Simulation summary

* orthorhombic potassium gold germanide (K₃AuGe₄) (Pmmn, No. 59): r²SCAN calculated least direct gap 1.08 eV
* α-magnesium orthosilicate: HSE06 calculated least direct gap 6.73 eV [measured: band gap = 8.4 eV (forsterite, single crystal)]
* KAuO2 (Pmmm): HSE06 calculated least direct gap 3.40 eV
* 2H-WS2 (P63/mmc): HSE06 calculated least direct gap 2.29 eV, calculated band gap with spin-orbit coupling 1.49 eV [measured: smallest direct gap = 1.98 eV (300 K, A exciton transition energy, exciton binding not added), band gap = 1.4 eV (indirect, bulk)]
* orthorhombic barium gallium oxide (Ba₂Ga₂O₅) (Pbca, No. 61): HSE06 calculated least direct gap 4.83 eV
* rhombohedral Ho₂SiI₂ (R3̄m, No. 166): HSE06 (remark: 4f levels left out) calculated least direct gap 0.92 eV
* orthorhombic Mg₂AsN₃ (Cmc2₁, No. 36): r²SCAN calculated least direct gap 3.44 eV
* tetragonal iron(II) tantalate (P4₂/mnm, No. 136): HSE06 calculated least direct gap 2.54 eV
* Ag2HgSiSe2S2 (C2): HSE06 calculated least direct gap 1.43 eV
* monoclinic Ni₃(PO₄)(P₂O₇) (P2₁/c, No. 14): HSE06 calculated least direct gap 1.76 eV, density 3.72 g/cm³, energy above competing phases 81 meV/atom
* Ir3Si5 (P21/c): HSE06 calculated least direct gap 1.52 eV, calculated band gap with spin-orbit coupling 1.43 eV [measured: band gap = 1.2 eV (direct, optical)]
* PbLa3O6 (R-3): HSE06 calculated least direct gap 3.28 eV, calculated band gap with spin-orbit coupling 3.12 eV, density 6.69 g/cm³, energy above competing phases 41 meV/atom
* Al2SiSe (I-42d): HSE06 calculated least direct gap 1.97 eV
* trigonal AlSiTe₃ (P3̄1m, No. 162): HSE06+D3 calculated least direct gap 1.69 eV, density 5.39 g/cm³, energy above competing phases -62 meV/atom
* orthorhombic magnesium beryllium selenide (MgBe₂Se₃) (Cmc2₁, No. 36): HSE06 calculated least direct gap 4.43 eV, calculated band gap with spin-orbit coupling 4.23 eV
* cubic gadolinium indium oxide (Gd₃InO₆) (Ia3̄, No. 206): HSE06 calculated least direct gap 3.71 eV, calculated band gap with spin-orbit coupling 3.61 eV
* orthorhombic ordered CdSe₀.₅S₀.₅ (Pna2₁, No. 33): HSE06 calculated least direct gap 1.84 eV, density 5.13 g/cm³, energy above competing phases 3 meV/atom
* Ag3AsS4 (I-42m): HSE06 calculated least direct gap 1.52 eV
* YMoN3 (C2/c): HSE06 calculated least direct gap 3.20 eV, calculated band gap with spin-orbit coupling 2.98 eV
* monoclinic silver cyanate (P2₁/m, No. 11): HSE06 calculated least direct gap 4.67 eV
* tetragonal magnesium indium tin antimonide (MgIn₂SnSb₄) (I4̄2m, No. 121): HSEsol calculated least direct gap 0.75 eV, calculated band gap with spin-orbit coupling 0.52 eV, density 5.28 g/cm³, energy above competing phases 12 meV/atom
* tetragonal strontium molybdate: HSE06 calculated least direct gap 5.24 eV, calculated band gap with spin-orbit coupling 5.23 eV
* CuAu-ordered GaAs₀.₅P₀.₅: r²SCAN calculated least direct gap 1.57 eV [measured: GaAs0.5P0.5 (alloy, F-43m): smallest direct gap = 2.04 eV (polycrystal, 1e+17 carriers per cm³, 300 K, electroreflectance)]
* cubic rubidium hexafluorogermanate (Fm3̄m, No. 225): HSE06 calculated least direct gap 8.64 eV, density 3.64 g/cm³, energy above competing phases -63 meV/atom